{"formula": "ordered Ba0.375Sr0.125Ca0.5", "sg": "Pmn2_1, no. 31", "xc": "r2SCAN", "logarithmic derivative of the magnetic moment with respect to volume": -0.20, "K [GPa]": 12.2}
{"formula": "CaYIr2Al", "sg": "Imm2, no. 44", "xc": "r2SCAN", "Y 4d PDOS per atom integrated over occupied states": 2.0, "yttrium 4d band centre (filled states only, Fermi level at zero) [eV]": -2.58, "Ir 5d PDOS per atom integrated over occupied states": 8.3, "iridium 5d band centre (filled states only, Fermi level at zero) [eV]": -2.52, "Al 3p PDOS per atom integrated over occupied states": 2.2, "aluminum 3p band centre (filled states only, Fermi level at zero) [eV]": -3.25}
{"formula": "YCuIn2", "sg": "I4/mmm, no. 139", "xc": "r2SCAN", "bare Drude plasma energy [eV]": 4.78, "unscreened plasma energy (minimum over polarisation directions) [eV]": 3.51, "lowest plasmon energy ħω_pl [eV]": 12.13, "Q_LSP (−ε′/ε″) at 633 nm": 0.20, "solar absorptance of an opaque sample [%]": 35, "daylight transmittance of a 10 nm film [%]": 19}
{"formula": "TbYAg2Se4", "sg": "Cmm2, no. 35", "xc": "r2SCAN shifted to the HSE06 gap", "remark": "4f levels left out", "theoretical E_onset − Eg [eV]": 0.50, "direct absorption edge (α = 10 μm⁻¹) [eV]": 3.02, "optical absorption coefficient for vertical transitions at a wavelength of 589 nm [per μm]": 0.0074, "theoretical maximum power conversion efficiency of a 0.5 μm thick solar cell from direct absorption [%]": 11.7}
{"formula": "TmMgGa", "sg": "P-62m, no. 189", "xc": "r2SCAN", "plasma frequency [eV]": 1.83, "square root of the mean-square Fermi velocity [×10⁵ m/s]": 5.15, "bulk resistivity × electron mean free path [×10⁻¹⁶ Ω m²]": 78.3, "minimum plasma frequency [eV]": 1.50, "highest plasma frequency ωp in any direction [eV]": 2.36, "ρλ product along the best axis [×10⁻¹⁶ Ω m²]": 49.3}
{"formula": "Tl3Ac2BiS6", "sg": "C2/m, no. 12", "xc": "r2SCAN+rVV10", "formation energy relative to the convex hull [meV per atom]": 40, "cohesion energy [eV atom⁻¹]": 4.29, "calculated density [g/cm^3]": 6.91, "formation energy per atom including spin-orbit coupling [eV atom⁻¹]": -1.241}
{"formula": "Fe2VS3", "sg": "P2_1/m, no. 11", "xc": "r2SCAN+rVV10", "maximum sphere-projected spin moment [μ_B]": 2.94}
{"formula": "Zr2Ru5GeB2", "sg": "P4/mbm, no. 127", "xc": "r2SCAN", "average partial charge on zirconium by Bader partitioning [e]": 1.70, "average partial charge on ruthenium by Bader partitioning [e]": -0.55, "average partial charge on germanium by Bader partitioning [e]": 0.08, "average partial charge on boron by Bader partitioning [e]": -0.36}